* zinc-blende GaAs (space group F-43m), Zr on Ga's site, net spin 0 μB at charge +1 and 1 μB at charge 0: r²SCAN mass-weighted displacement ΔQ between the charge states (+1/0) 1.25 amu^½ Å, largest displacement of an atom between the charge states (+1/0) 0.03 Å
* zincblende ZnSe, H(i) defect, N↑ − N↓ equivalent to 1 μB at q = 0 and 0 μB at q = -1: r²SCAN (remark: one charge is never the lowest (negative U); such energies were too low in their lab check) vertical emission energy if radiative (electron capture at charge 0) 0.06 eV, vertical photoionization energy (hole release from charge 0) 1.82 eV
* gas-phase ion-pair formation e⁻ + SbH2(OSiMe3) → SbH2⁻ + OSiMe3⁺ (rearranged) + e⁻: PBE0-D3(BJ)//ωB97X-D3(BJ) (remark: not checked against measurements) thermochemical threshold energy at 0 K 8.01 eV
* NH3-for-S substitution in a suspended 2H-WS2 monolayer: r2SCAN+rVV10 with spin–orbit coupling (remark: such values missed their lab check) transition level above valence band (+2/+1) -0.84 eV, transition level below conduction band (+2/+1) 2.56 eV, transition level relative to the vacuum level (+2/+1) -6.57 eV
* amorphous oxide with a metal composition of In:Ga:Zn = 1:1:4, O atom (bonded to 1 In, 1 Ga and 1 Zn at 1.82 to 2.07 Å), quenched, defect-free, sample ID 5: LAK on r2SCAN geometries (remark: such values missed their lab check; a learned potential made the glass) quadrupole coupling C_Q of ¹⁷O 4.55 MHz
* bare wurtzite ZnO(10-10), ordered monolayer of the phosphonic acid C11H25O4P (R-PO(OH)2 → RPO3H* + H*, R = 11-hydroxyundecyl, H* on a surface anion): optB88-vdW on rev-vdW-DF2 geometries (remark: not checked against measurements; a small difference, which magnifies errors; at one density or more, protons moved, so the layer isn't quite the equation's product) reaction energy per added molecule (on going from 2.39 to 2.98 per nm², negative if favourable) -4.6 eV
* elementary step Al(CH3)2Cl2* + * → Al(CH3)Cl2* + CH3* on Al-terminated Ni2Al3(10-11): rev-vdW-DF2 Al-C distance in the transition state (breaking bond) 2.77 Å, magnitude of the transition state's imaginary frequency (rigid slab) 86 cm-1, net Bader charge on the adsorbate in the transition state -1.97 e, zero-point correction to the forward barrier -0.02 eV
* alpha-cristobalite SiO2 (101) surface, single silanol coverage 4.9 /nm², reaction O-InMe(dmp)* + O3 → O-In(dmp)(OOOMe)* (oxidant's insertion; following O-H* + InMe2(dmp) → O-InMe(dmp)* + CH4; the grafted In is bonded to one O of the surface; dmp = 3-dimethylaminopropyl), surface cell area 1.63 nm²: r2SCAN+rVV10 (remark: not checked against measurements) reaction energy (from the separated reactants to the product) -3.06 eV
* Ni(CH2CHCH2)2 on Ni/Si-terminated NiSi(111) with 2.6 preadsorbed H atoms/nm², 1.16 nm² surface supercell: rev-vdW-DF2 (remark: the layer rearranges into a higher form than its reference, and a lower one may exist) shortest bond from adsorbate Ni to surface Si 2.18 Å, shortest bond from adsorbate C to surface Si 1.93 Å, longest Ni-C bond length within the adsorbate 2.29 Å, longest C-C bond length within the adsorbate 1.50 Å
* alpha-Al2O3, nearest-neighbor Y(Al)–H(i) pair, charge 0, spin 1/2, about C1 symmetry, nucleus: O with 4 Al at 1.87 to 2.01 Å and 1 H at 2.01 Å, 2.01 Å from the atom with the most spin: r2SCAN on HSE06 geometries (remark: this charge is never the stable one; in a test radical the isotropic part was over 25% off the all-electron value) isotropic ¹⁷O hyperfine coupling a -46.0 MHz, axial ¹⁷O hyperfine coupling b (A∥ = a + 2b) -10.3 MHz
* Cu_Si at the Σ9 (221)[1-10] STGB in fluorite-structured CoSi2, A = 1.27 nm² per solute: RPBE (remark: not checked against measurements) Rice-Wang change in the work of separation per solute atom (negative if embrittling) (solute left where the cleavage finds it) 0.08 eV
* CH3 on the (100) surface of rhodium: optB88-vdW//rev-vdW-DF2 (remark: the same calculation in rev-vdW-DF2 missed its lab check) adsorption energy (negative if bound) -2.13 eV, formation energy (against CH4(g) and H2(g)) 0.28 eV
* C_Si + H near the Si4O5N2/Si(001) interface, 3.5 Å from interface 1 on the Si side: HSE (remark: one site in one model; not checked against measurements) passivation reaction energy (negative if exothermic) exchanging atoms with H2 molecules (Fermi level at mid-gap of Si) 0.05 eV
* RuSi (space group Pm-3m), Pd migration by the interstitial mechanism: optB86b-vdW on r2SCAN geometries (remark: not checked against measurements) migration barrier (in all three dimensions) 0.57 eV, solution energy at the highest saddle (against bulk Pd) 7.44 eV, energy of the true interstitial above the lowest form, where it takes a host atom's site 0.56 eV, migration barrier as a true interstitial, never resting on a host atom's site 0.01 eV
* SnO2 (space group #136), rutile-type, [100] uniaxial tension, all other stress components relaxed: r²SCAN (remark: past the first instability in r2SCAN) transverse strain (perpendicular to the load and to [010], at 25% tensile strain) -3.5 %, transverse strain (perpendicular to the load and to [010], at 27.5% tensile strain) -3.8 %, transverse strain (perpendicular to the load and to [010], at 30% tensile strain) -4.1 %, transverse strain (perpendicular to the load and to [010], at 32.5% tensile strain) -4.3 %, transverse strain (perpendicular to the load and to [010], at 35% tensile strain) -4.6 %
* a 3-atom Pd cluster on θ-TaN(0001), with a full layer of NH in the places of the next N, lowest flat-lying form: GGA-PBEsol (remark: an idealized termination; the flat form isn't level) shortest Pd-Pd distance within the cluster 2.57 Å, shortest distance to a surface H atom 1.92 Å, net Bader charge on the cluster -0.04 e, net Hirshfeld spin moment on the cluster 0.0 μB, adhesion energy against the free cluster frozen in this shape (positive if bound) 2.83 eV
* amorphous In2O3, In atom (with a share of the trapped electrons; neighbours O at 2.16, 2.19, 2.24, 2.28 and 2.30 Å; nearest metal In at 3.06 Å; 2.09 Å from the defect) at an O vacancy with one H 2.8 Å away (charge -1; as H on metal; the missing O was bonded to 4 In; the metals nearest to the vacant site are In at 1.8 Å, In at 2.1 Å, In at 2.1 Å, In at 2.6 Å and In at 3.7 Å): HSE06 ΔSCF on r2SCAN geometries (remark: not checked against measurements; a learned potential made the glass; it may ionize in a larger cell; metals trap two of the electrons, and in HSE06 such forms are almost never as stable as charge +1; without the cell's charged background, about 0.2 eV higher per unit of positive charge) core-level In 3d binding-energy shift (relative to its element's mean in the defect-free film) 0.05 eV
* a-In-Zn-O (cation ratio In:Zn = 1:1), O atom (bonded to 2 In and 1 Zn; 2.70 Å from the defect) at an O vacancy holding two H (charge 0; as two H on metals; the missing O was bonded to 2 In and 2 Zn; nearest metals Zn at 2.0 Å, In at 2.1 Å, Zn at 2.5 Å, In at 2.7 Å and In at 3.4 Å): HSE06 on r2SCAN geometries (remark: such values missed their lab check; a learned potential made the glass; the structure isn't a minimum in HSE06) quadrupole coupling C_Q of ¹⁷O 4.12 MHz
* monoclinic HfO2, nearest-neighbor Sc(Hf)–Ti(Hf) pair, charge -1, atom: O with 1 Ti at 1.83 Å, 1 Sc at 2.15 Å and 1 Hf at 2.16 Å, 1.8 Å from the defect: r2SCAN ΔSCF (remark: such values missed their lab check) core-level O 1s binding-energy shift (relative to the same site in the perfect crystal) -0.25 eV, core-level O 1s binding-energy shift (relative to the mean over O's sites in the perfect crystal) -0.49 eV, initial-state part of the O 1s shift (relative to the same site in the perfect crystal) 0.13 eV, final-state (screening) part of the O 1s shift (relative to the same site in the perfect crystal) -0.38 eV
* interstitial W in amorphous Si4O5N2, charge +3, Fermi level at the gap centre, ⟨lowest-energy site⟩ averaged over the simulation cells: HSE06 on r2SCAN geometries (remark: not checked against measurements; a learned potential made the glass) solution energy (against a free W atom) 0.28 eV
* unsupported 6-cation-layer Hf0.5Zr0.5O2 (001) slab cleaved from the antipolar Pbca phase, indexing cell: 10.0 × 5.2 × 5.1 Å, cation order: alternating Hf/Zr planes, HF coverage: 2 per 53 Å² cell on each face: r2SCAN on r2SCAN+rVV10 geometries (remark: not checked against measurements; sensitive to the arrangement of H) magnitude of the difference between its faces' vacuum levels 0.00 eV
* 2H-MoSe2 (P63/mmc) doped on the Se site to Sb/(Sb + Se) = 6.25% (2.0×10²¹ cm⁻³), neutral impurities arranged periodically in the bulk layered host, at the pure host's r2SCAN+rVV10 lattice constants: r2SCAN on r2SCAN+rVV10 geometries (remark: the same calculation in HSE06 missed its lab check) change from spin-orbit coupling in the optical effective mass (undoped host with as many holes in rigid bands) 5 %
* wurtzite GaN with Zn on 8.33% of the cation sites and Zr on 8.33% of the cation sites, (0001) film at +2% biaxial strain, one quasi-random Ga40Zn4Zr4N48 cell: r²SCAN (remark: not checked against measurements) longitudinal sound speed along c at open circuit 7.31 km/s
* B-Nb2O5 (space group #15), Ir(Nb) defect: HSE (remark: a charge may not be stable) zero phonon line (hole capture at charge -1) 2.26 eV, relaxation energy (hole capture at charge -1) 0.96 eV, mean phonon energy (hole capture at charge -1) 72 meV, lower bound on the Huang Rhys factor (hole capture at charge -1) 13.4, classical barrier to nonradiative capture (hole capture at charge -1) 0.44 eV, emission peak if radiative (hole capture at charge -1) 1.30 eV
* Cu(111)/bcc Ta(110) CSL heterointerface containing Y, one impurity atom per 0.78 nm², near-coincidence match of 14:10 surface cells, in-plane rotation 10.2°, misfit accommodated by straining the tantalum 3.1% and -2.7%: GGA-PBEsol (remark: the same calculation in r2SCAN missed its lab check; an idealized interface, with no sites tried inside the Ta; the conductor would break within itself first) Rice-Wang change in the work of separation per solute atom (negative if embrittling) (solute on the Ta fracture surface) -0.50 eV
* substrate-free HfO2 film 6 cation layers thick, cut parallel to the (101) plane of the tetragonal P42/nmc crystal, indexed on a 3.6 × 3.6 × 5.2 Å cell, with 2 H2O taken up on each face, doped with 1 Si for Hf per 45 Å² cell, dopants in the second cation layer at the face with the lower vacuum level before doping: r2SCAN+rVV10 (remark: not checked against measurements) solution energy (taking up α-cristobalite and giving off monoclinic HfO2) 0.418 eV per Si
* amorphous oxide with a metal composition of In:Ga:Zn = 1:4:1, Zn atom (with a share of the trapped electrons; neighbours O at 2.06, 2.16, 2.21, 2.22 and 2.41 Å; nearest metal Ga at 2.56 Å; 5.58 Å from the defect) at interstitial H (charge -1; as a hydroxyl; nearest metals Ga at 2.4 Å, Ga at 2.6 Å, Zn at 2.7 Å, Ga at 2.8 Å and In at 3.0 Å): r²SCAN (remark: such values missed their lab check; a learned potential made the glass; it may ionize in a larger cell; metals trap two of the electrons, and in HSE06 such forms are almost never as stable as charge +1) quadrupole coupling C_Q of ⁶⁷Zn -7.8 MHz, field-gradient asymmetry η 0.84
* Mo(110)/w-Al0.75Y0.25N(0001)/Mo(110) capacitor in short circuit, 8 cation planes thick, ordered alloy with zigzag chains of the rarer cation, bcc Mo strained to fit the film, single domain, at the interface that the polarization points toward: r2SCAN+rVV10 (remark: not checked against measurements; the electrode is strained by up to 5.1%; an interface reacted; the film reconstructed here) distance from the film's outermost cations to the electrode's first plane 2.59 Å, buckling of the electrode's first plane 0.53 Å, Bader charge of the nearer half of the electrode -1.89 e/nm², mean Bader charge of the film's outermost N -2.21 e, greatest height of the film's N beyond its outermost cations 1.35 Å
* α-Ge, nearest-neighbor Si(Ge)–V(Ge) pair, N↑ − N↓ equivalent to 2 μB at q = -2 and 1 μB at q = -3: HISS (remark: the spin is unsure; the pair isn't bound at some charges; such values missed their lab check) relaxation energy (charge -2, from the geometry of charge -3) 0.10 eV, Huang Rhys factor (charge -2, from the geometry of charge -3) 8.6, effective phonon energy (charge -2, along the -2/-3 configuration coordinate) 12 meV, relaxation energy (charge -3, from the geometry of charge -2) 0.13 eV, Huang Rhys factor (charge -3, from the geometry of charge -2) 11, effective phonon energy (charge -3, along the -2/-3 configuration coordinate) 12 meV
* hydroxylated (0001) face of La2O3 in the hexagonal phase with an areal density of 10.0 OH per nm², band of the O-H stretch of weakly hydrogen-bonded OH bonded to two La (one mode per cell) at the reacting site before the step O-H* + MoO2Cl2 → O-MoO2Cl* + HCl, 1.2 nm² supercell: rev-vdW-DF2 (remark: not checked against measurements; one of several forms of this termination) infrared intensity (per cell, field normal to the surface) 0.0 km/mol
* NbSi2 (space group #180), P at a vacancy trap on the Si sublattice, P with 5 Nb and 7 Si neighbors, including Si vacancy formation, chemical potentials from gaseous P2 for P and the pure element for Si: r²SCAN (remark: not checked against measurements) solution energy (without zero-point energy) -1.09 eV, solution energy (with zero-point energy) -1.07 eV
* Ti monomer at an A step (square microfacet) on Os(0001): transition-state theory on PBEsol with r2SCAN+rVV10's prefactor (remark: the same calculation in r2SCAN+rVV10 missed its lab check on barriers; the prefactor is assumed, and may be tenfold off) rate per path of descending the step by exchange (25 °C) 6.5e-06 s⁻¹, rate per path of descending the step by exchange (100 °C) 0.024 s⁻¹, rate per path of descending the step by exchange (250 °C) 280 s⁻¹, rate per path of descending the step by exchange (400 °C) 51000 s⁻¹